Pd at the Rh(111)/TiN(111) coincidence interface with Ti-terminated TiN (most stable site, one solute atom per 1.00 nm², matched at 16:13 surface cells, rotated by 13.9°, TiN strained by -0.4% and -0.4%) was studied in DFT (r2SCAN) (remark: an idealized interface, with no sites tried inside the TiN), where its nearest Rh neighbour distance from the Pd solute equals 2.68 Å, its Bader charge of the palladium solute equals -0.11 e, its Hirshfeld-projected local moment on the Pd impurity atom equals 0.00 μB and its V$_{Vor}$(Pd solute) equals 14.4 Å^3.